Simulation summary

| Compound | Space group | Method | Remark | Result |
|---|---|---|---|---|
| hexagonal Ca₃Al₄Ga₂ | P-62m | WC | doubtful: it includes the strain energy of another functional's geometry | E_f -0.41 eV atom⁻¹ |
| orthorhombic BaPdP₂ | Cmcm | DFT-PBEsol | - | mass density 6.245 g/cm3; ⟨dNN⟩ 2.618 Å; cell length a 4.580 Å; lattice parameter b 16.51 Å; lattice parameter c 4.298 Å; first-shell ⟨d⟩ at the P site 2.460 Å |